Computed values

Y2Sc3In2N7 (R3m)
functional: PBEsol
directionally averaged hole effective mass (harmonic mean): 0.423 m0

trigonal HfSiC$_2$ (P3m1, trigonal)
functional: PBEsol
directionally averaged hole effective mass (harmonic mean): 0.487 m0